DFT results

With r²SCAN+rVV10, we obtain for PbBi6S10 (No. 166) a field gradient Vzz (Pb) of -2.03 ×10²¹ V/m² and a field gradient's asymmetry (Pb) of 0.00. With r2SCAN, we obtain for CuMnS2 (No. 122) a states at the Fermi level per eV per atom of its element (Cu 3d) of 0.46, a states at the Fermi level per eV per atom of its element (Mn 3d) of 0.30 and a states at the Fermi level per eV per atom of its element (S 3p) of 0.48. With r2SCAN, we obtain for BaCd(SeO4)2 (No. 148) an electron effective mass of 0.49 electron masses. With r2SCAN, we obtain for KUNbO6 (No. 62) an electron density of states mass of 25 m_e, an effective density of conduction states at 300 K of 3.1e+21 per cm³, a distance to the next conduction band of 0.00 eV, a hole mass of 4.4 m_e, a hole density of states mass of 4.9 m_e and an effective density of valence states at 300 K of 2.7e+20 per cm³. With r2SCAN, we obtain for Ta3B2P (No. 194) a plasma frequency of 2.68 eV, a rms Fermi velocity of 4.41 ×10⁵ m/s, a resistivity times mean free path of 32.0 ×10⁻¹⁶ Ω m², a lowest plasma frequency of 2.25 eV, a highest plasma frequency of 3.38 eV and a resistivity times mean free path along best axis of 21.4 ×10⁻¹⁶ Ω m². With r2SCAN, we obtain for SrAc2H8 (No. 71) a nearest neighbours (H–H) of 2.42 Å, a nearest neighbours (Sr–H) of 2.44 Å and a nearest neighbours (Ac–H) of 2.50 Å. Calculations on Pt2BiTe (P-6m2) with r2SCAN yield a volume of 22.5 Å³ per atom. Calculations on BaMn2O(PO4)2 (C2) with r²SCAN+U yield an elastic constant (C46) of 10.9 GPa. With r²SCAN+U, we obtain for Sr3LaFe2Ta2O12 (No. 1) an elastic constant (C44) of 78.8 GPa, an elastic constant (C55) of 84.3 GPa, an elastic constant (C66) of 69.4 GPa, an elastic constant (C14) of 1.2 GPa, an elastic constant (C15) of 4.8 GPa and an elastic constant (C16) of -2.9 GPa. Calculations on Bi2(SO4)3 (No. 148) with r2SCAN yield a mean Bader basin volume (Bi) of 18.3 Å³, a mean Bader basin volume (S) of 3.5 Å³ and a mean Bader basin volume (O) of 17.2 Å³. Calculations on Na3ThF7 (No. 8) with r2SCAN yield a nearest neighbours (Na–F) of 2.23 Å and a nearest neighbours (Th–F) of 2.25 Å. Calculations on ThCr2Si2-type TbIr2Si2 with r2SCAN yield a shear modulus of 116 GPa, a Young's modulus of 289 GPa, a Poisson ratio of 0.25, a density of 12.1 g/cm³, a hydrostatic bulk modulus of 188 GPa and a universal anisotropy index of 0.15. Calculations on Zr2Co2Zn (No. 71) with r2SCAN yield a nearest neighbours (Co–Co) of 2.24 Å, a nearest neighbours (Co–Zn) of 2.52 Å and a nearest neighbours (Zr–Co) of 2.61 Å. With HSE06, we obtain for NiNb4Se8 (No. 194) a theoretical band gap of 0.17 eV. Calculations on WAlB4 (No. 71) with r2SCAN yield an elastic constant (C11) of 621 GPa, an elastic constant (C12) of 150 GPa, an elastic constant (C13) of 108 GPa, an elastic constant (C22) of 600 GPa, an elastic constant (C23) of 137 GPa and an elastic constant (C33) of 426 GPa. With r2SCAN, we obtain for SrLaZn10 (No. 47) a mean Bader charge (Sr) of 1.31 e, a mean Bader charge (La) of 1.40 e and a mean Bader charge (Zn) of -0.27 e.